1. ordered Mg$_{0.25}$Zn$_{0.75}$O [Pmc2$_{1}$], Pmc21 order with 33% unlike pairs: rigid-ion Morse (force field) average volume per atom 11.7 Å³ per atom
2. CuZr [Pm-3m]: DFT (PBEsol) average DOS within approximately ±0.2 eV of the Fermi level 1.319 states/eV per atom, average Fermi velocity 3.099 10⁵ m/s, spin polarization around the Fermi energy -3.99 %
3. CaMnO2 [C2/m], -1.6% biaxial strain in the (001) plane: DFT (PBE) (remark: doubtful) m$_{e}$* 1.04 m_e
4. ordered RbTa$_{0.5}$Nb$_{0.5}$O$_{3}$ [Fm-3m]: revTPSS average volume per atom 13.3 Å³ per atom
5. BaSrHfSnO6 [Pmmm], +0.8% uniaxial strain along [010]: DFT (r2SCAN) (remark: doubtful) hole eff. mass (directional harmonic avg.) 1.202 m_e
6. CaMg$_{2}$Sb$_{2}$ [P-3m1]: DFT (LDA) computed minimum direct band gap 1.324 eV
7. BaAl2 [P4/nmm]: DFT (PBEsol) lowest optical-branch frequency at the BZ center (negative for an imaginary mode) 80.12 cm⁻¹
8. ordered Ga$_{0.5}$Al$_{0.5}$As$_{0.5}$Sb$_{0.5}$ [Pmm2]: DFT (PBEsol) (remark: without LO-TO splitting) ω$_{max}$(Γ) 343 cm⁻¹